Calculated properties

Zr4AuZn3 in P4/mmm
functional: PET-OMat-S (machine-learned potential)
E_form: -0.34 eV per atom

LaPdMnGe2 in F222
functional: PBEsol+DMFT
calculated energy band gap: 0.00 eV

MgRhY2 in P4/mmm
functional: GGA-PBEsol
single-crystal elastic constant C33: 49.82 GPa
single-crystal elastic constant C44: 31.21 GPa
direction-averaged Drude plasma frequency: 4.305 eV
Drude ħω_p (ab-plane component): 4.566 eV
Drude plasma frequency for light polarized along c: 3.731 eV
ρ0λ averaged over transport directions: 12.70 10⁻¹⁶ Ω m²

AlIn2N3 in I-4m2, (001) plane strained biaxially by +1.5%
functional: r²SCAN
unit-cell parameter a: 3.421 angstrom
cell length c: 14.18 angstrom
volumetric mass density: 5.974 g/cm3
mean nearest-neighbor separation: 2.047 angstrom
minimum first-shell coordination distance d_min of N: 1.944 angstrom
longest N bond length in the first coordination shell: 2.160 angstrom

CdS5Se3Zn7 in P3m1
functional: PET-OMat-S+D3(BJ) (machine-learned potential)
remark: without LO-TO splitting
highest optical phonon frequency at Γ: 334 cm⁻¹

Br6Cu2Hf in R-3
functional: r²SCAN
unit-cell parameter a: 6.758 angstrom
cell length c: 19.13 angstrom
volumetric mass density: 5.169 g/cm3
mean nearest-neighbor separation: 2.390 angstrom
mean nearest-neighbour (NN) distance of copper for a coordination number of 3: 2.361 angstrom

RbMgTlF4 in I4mm
functional: B3PW91
calculated energy band gap: 5.78 eV

Br6In2Ra in R3
functional: PET-MAD-S 1.6+D3(BJ) (machine-learned potential)
E_form: -1.52 eV per atom

CaCu2Se4Si in I-42m
functional: DFT-LDA
E_form: -0.67 eV per atom

CaHg2Se5Zn2 in I-4m2
functional: r²SCAN
reciprocal of the direction-averaged inverse hole effective mass: 0.591 m_e

CeScSi in I4/mmm
functional: GGA-PBEsol
total magnetic moment per atom: 0.35 μB/atom

rutile ruthenium dioxide, +1.5% uniaxial deformation along [100], cell otherwise fixed
functional: CHGNet 0.3.0 (machine-learned potential)
strain-induced change in total energy: 1.291 meV/atom
longitudinal stress in uniaxial tension (+) or compression (−): 2.599 GPa